First-principles data

compound, symmetry, theory, result
Fe12Ti, I4/mmm, DFT (r2SCAN), Js 2.13 T; spin polarisation at the Fermi level -42 %
Bi2Y4S9, P-3c1, r2SCAN+rVV10, G-modulus 25.0 GPa; Young's modulus 67.5 GPa; Poisson's ratio ν 0.35; density 4.57 g/cm3; bulk modulus (K) 72.7 GPa; universal elastic anisotropy index 0.21
MnCr4V3, P4/mmm, DFT (r2SCAN), electric field gradient Vzz at Mn -2.30 ×10²¹ V/m²; quadrupole asymmetry parameter for manganese 0.00; abs(CQ) for Mn 18.4 MHz; highest Mn NQR frequency 5.52 MHz
In3Cu7La2, P2/m, DFT (r2SCAN), interband imaginary permittivity ε″ at 3 eV 8.7; interband imaginary permittivity ε″ at 5 eV 8.3